First-principles data

With LAK on r2SCAN geometries, we obtain for a Zn atom (bonded to 4 O; 2.19 Å from the defect) at interstitial H (charge -1; as a hydroxyl; nearest metals Zn at 2.2 Å, In at 2.6 Å, Ga at 2.6 Å, In at 2.7 Å and In at 2.8 Å) in a-InGaZnO4 model prepared by cooling at 3 K/ps (remark: such values missed their lab check; a learned potential made the glass; metals trap two of the electrons, and in HSE06 such forms are almost never as stable as charge +1; includes a lasting rearrangement of the glass) a ⁶⁷Zn quadrupole coupling C_Q (eQV_zz/h) of 20.2 MHz.